Calculated properties

* orthorhombic Ti2Sn3O10 in Cmm2: r²SCAN dE_g/dP 13.5 meV/GPa, calculated ∂E_g/∂(ln V) -2.89 eV, calculated logarithmic volume derivative of the minimum direct bandgap -2.89 eV, inverse volume compressibility 214 GPa
* triclinic Li4WO5 in P-1: r²SCAN dE_g/dP 5.6 meV/GPa, calculated ∂E_g/∂(ln V) -0.52 eV, calculated logarithmic volume derivative of the minimum direct bandgap -0.06 eV, inverse volume compressibility 92.5 GPa
* orthorhombic AgCrSnS4 in Imma: r²SCAN dE_g/dP 14.5 meV/GPa, calculated ∂E_g/∂(ln V) -1.13 eV, calculated logarithmic volume derivative of the minimum direct bandgap -1.13 eV, d ln M/d ln V 0.46, inverse volume compressibility 78.4 GPa
* hexagonal La3GaCrS7 in P6_3: r²SCAN dE_g/dP 12.0 meV/GPa, calculated ∂E_g/∂(ln V) -0.72 eV, calculated logarithmic volume derivative of the minimum direct bandgap -0.80 eV, d ln M/d ln V 0.11, inverse volume compressibility 60.2 GPa
* CaNi2(P2O7)2 in P1: r²SCAN+U dE_g/dP 25.4 meV/GPa, calculated ∂E_g/∂(ln V) -1.64 eV, calculated logarithmic volume derivative of the minimum direct bandgap -1.64 eV, d ln M/d ln V 0.01, inverse volume compressibility 64.7 GPa
* Cs3Li2GaMo4O16 in I-42d: r²SCAN dE_g/dP 2.1 meV/GPa, calculated ∂E_g/∂(ln V) -0.05 eV, calculated logarithmic volume derivative of the minimum direct bandgap 0.04 eV, inverse volume compressibility 23.1 GPa
* rhombohedral GeAs2Te4 in R-3m: r²SCAN+rVV10 dE_g/dP -111 meV/GPa, calculated ∂E_g/∂(ln V) 3.78 eV, inverse volume compressibility 34.1 GPa
* MgV3O9 in C2/c: r²SCAN dE_g/dP 16.2 meV/GPa, calculated ∂E_g/∂(ln V) -0.44 eV, calculated logarithmic volume derivative of the minimum direct bandgap -0.51 eV, d ln M/d ln V 0.16, inverse volume compressibility 26.9 GPa
* monoclinic Y2CoTiO6 in P2_1/c: r²SCAN+U dE_g/dP -12.8 meV/GPa, calculated ∂E_g/∂(ln V) 2.34 eV, calculated logarithmic volume derivative of the minimum direct bandgap 2.05 eV, d ln M/d ln V 0.02, inverse volume compressibility 183 GPa
* hexagonal BaHgO2 in P6_322: r²SCAN dE_g/dP 23.8 meV/GPa, calculated ∂E_g/∂(ln V) -1.29 eV, calculated logarithmic volume derivative of the minimum direct bandgap -1.96 eV, inverse volume compressibility 54.3 GPa
* monoclinic BaB2Se4 in Cc: r²SCAN+rVV10 dE_g/dP -129 meV/GPa, calculated ∂E_g/∂(ln V) 3.65 eV, calculated logarithmic volume derivative of the minimum direct bandgap 2.99 eV, inverse volume compressibility 28.3 GPa
* half-Heusler ThNiSn: r²SCAN dE_g/dP -14.5 meV/GPa, calculated ∂E_g/∂(ln V) 1.52 eV, calculated logarithmic volume derivative of the minimum direct bandgap 1.37 eV, inverse volume compressibility 105 GPa
* orthorhombic Bi3CoO7 in Ama2: r²SCAN+U dE_g/dP 13.5 meV/GPa, calculated ∂E_g/∂(ln V) -1.67 eV, calculated logarithmic volume derivative of the minimum direct bandgap -1.67 eV, inverse volume compressibility 123 GPa
* monoclinic Mg5CdO6 in C2/m: r²SCAN dE_g/dP 38.2 meV/GPa, calculated ∂E_g/∂(ln V) -6.16 eV, calculated logarithmic volume derivative of the minimum direct bandgap -6.70 eV, inverse volume compressibility 161 GPa
* triclinic AgGa(IO3)4 in P-1: r²SCAN+rVV10 dE_g/dP 12.1 meV/GPa, calculated ∂E_g/∂(ln V) -0.53 eV, calculated logarithmic volume derivative of the minimum direct bandgap -0.51 eV, inverse volume compressibility 43.4 GPa
* orthorhombic Na2PbBr4 in Cmmm: r²SCAN+rVV10 dE_g/dP -20.0 meV/GPa, calculated ∂E_g/∂(ln V) 0.33 eV, calculated logarithmic volume derivative of the minimum direct bandgap 0.79 eV, inverse volume compressibility 16.5 GPa
* monoclinic CaRuBO5 in C2/c: r²SCAN dE_g/dP -1.6 meV/GPa, calculated ∂E_g/∂(ln V) 0.26 eV, calculated logarithmic volume derivative of the minimum direct bandgap -0.15 eV, d ln M/d ln V 0.37, inverse volume compressibility 165 GPa
* rhombohedral BiFeF6 in R-3: r²SCAN+U dE_g/dP 22.4 meV/GPa, calculated ∂E_g/∂(ln V) -0.27 eV, calculated logarithmic volume derivative of the minimum direct bandgap -0.25 eV, d ln M/d ln V -0.01, inverse volume compressibility 12.0 GPa
* monoclinic K2NaBP2 in C2/m: r²SCAN+rVV10 dE_g/dP 18.5 meV/GPa, calculated ∂E_g/∂(ln V) -0.42 eV, calculated logarithmic volume derivative of the minimum direct bandgap -0.88 eV, inverse volume compressibility 22.9 GPa
* Sr4SeS3 in C2/m: r²SCAN+rVV10 dE_g/dP -41.4 meV/GPa, calculated ∂E_g/∂(ln V) 2.16 eV, calculated logarithmic volume derivative of the minimum direct bandgap 1.65 eV, inverse volume compressibility 52.2 GPa
* orthorhombic Fr3WH7 in Fmm2: r²SCAN dE_g/dP -10.1 meV/GPa, calculated ∂E_g/∂(ln V) 0.21 eV, calculated logarithmic volume derivative of the minimum direct bandgap -0.15 eV, d ln M/d ln V 0.07, inverse volume compressibility 20.4 GPa
* Ag2CrF7 in C2/c: r²SCAN+U dE_g/dP -2.4 meV/GPa, calculated ∂E_g/∂(ln V) 0.13 eV, calculated logarithmic volume derivative of the minimum direct bandgap 0.01 eV, d ln M/d ln V 0.02, inverse volume compressibility 54.5 GPa
* triclinic C9H13N4NdO9 in P-1: r²SCAN+rVV10 (remark: 4f levels left out) dE_g/dP -40.9 meV/GPa, calculated ∂E_g/∂(ln V) 1.22 eV, calculated logarithmic volume derivative of the minimum direct bandgap 0.99 eV, inverse volume compressibility 29.8 GPa
* monoclinic CsSrVO4 in P2_1/m: r²SCAN dE_g/dP 0.3 meV/GPa, calculated ∂E_g/∂(ln V) -0.01 eV, calculated logarithmic volume derivative of the minimum direct bandgap -0.43 eV, inverse volume compressibility 26.1 GPa
* monoclinic Sr2SnSe2S2 in P2_1/m: r²SCAN+rVV10 dE_g/dP -10.5 meV/GPa, calculated ∂E_g/∂(ln V) 0.37 eV, calculated logarithmic volume derivative of the minimum direct bandgap 0.37 eV, inverse volume compressibility 35.3 GPa
* tetragonal CaMg2MnSe4 in I4/mmm: r²SCAN dE_g/dP 2.9 meV/GPa, calculated ∂E_g/∂(ln V) -0.18 eV, calculated logarithmic volume derivative of the minimum direct bandgap -1.07 eV, d ln M/d ln V 0.13, inverse volume compressibility 62.5 GPa
* monoclinic InSe2 in C2/m: r²SCAN+rVV10 dE_g/dP -5.4 meV/GPa, calculated ∂E_g/∂(ln V) 0.17 eV, calculated logarithmic volume derivative of the minimum direct bandgap 3.45 eV, inverse volume compressibility 30.7 GPa
* cubic Ca3PBr3 in I4_132: r²SCAN+rVV10 dE_g/dP -93.9 meV/GPa, calculated ∂E_g/∂(ln V) 2.69 eV, calculated logarithmic volume derivative of the minimum direct bandgap 2.19 eV, inverse volume compressibility 28.6 GPa
* cubic Rb2Hg(CN)4: r²SCAN+rVV10 dE_g/dP -46.1 meV/GPa, calculated ∂E_g/∂(ln V) 0.80 eV, calculated logarithmic volume derivative of the minimum direct bandgap 0.90 eV, inverse volume compressibility 17.4 GPa
* köttigite (Zn3(AsO4)2·8H2O): r²SCAN+rVV10 dE_g/dP 36.9 meV/GPa, calculated ∂E_g/∂(ln V) -1.74 eV, calculated logarithmic volume derivative of the minimum direct bandgap -2.45 eV, inverse volume compressibility 47.1 GPa
* rhombohedral Ta2W2O11 in R-3m: r²SCAN+rVV10 dE_g/dP 20.6 meV/GPa, calculated ∂E_g/∂(ln V) -0.87 eV, calculated logarithmic volume derivative of the minimum direct bandgap -0.95 eV, inverse volume compressibility 42.4 GPa
* orthorhombic BaSbTe3 in P2_12_12_1: r²SCAN+rVV10 dE_g/dP -161 meV/GPa, calculated ∂E_g/∂(ln V) 4.34 eV, calculated logarithmic volume derivative of the minimum direct bandgap 6.11 eV, inverse volume compressibility 26.9 GPa